Calculated properties

## Ba4ZnCd3Sn4 in Imm2
HISS results
remark: doubtful: the cell and its end members may not have kept one structure
energy of mixing from BaZnSn and BaCdSn in the P63/mmc structure: 5.170 meV/atom